Formula, Space group, Case, Functional, Remark, Formation energy [eV per atom]
HfTa₂Te₆, C2/m, "atomically thin sheet, 1 layer", optPBE-vdW, -, -0.38
As₂CoRh, P2₁/m, -, r2SCAN, -, -0.36
Ag₂In₂STe₃, C2, -, HSE06, -, -0.44
Pb2SBr2, Cmcm, -, mBEEF, doubtful: it includes the strain energy of another functional's geometry, -0.85
CdHgO₆V₂, P1, -, LDA, doubtful: it includes the strain energy of another functional's geometry, -2.04
AlIn₃Sb₄, Amm2, -, r2SCAN, -, -0.23
CdS₂Te₃Zn₄, R3m, -, HSE06, -, -0.69
Hf₃V₂W₄, Immm, -, PET-MAD-S 1.6 (machine-learned potential), -, -0.01
H₂ILa, R3̄m, -, SevenNet-0+D3(BJ) (machine-learned potential), -, -1.16
Ge₂Hf₂PTiZr₃, Amm2, -, PBEsol, -, -0.95
Ga2GeO5, C2/c, -, r2SCAN+rVV10, doubtful: it includes the strain energy of another functional's geometry, -2.00
BiTe₂, C2/m, "atomically thin sheet, 1 layer", PBEsol+D3(BJ), doubtful: it includes the strain energy of another functional's geometry, 0.21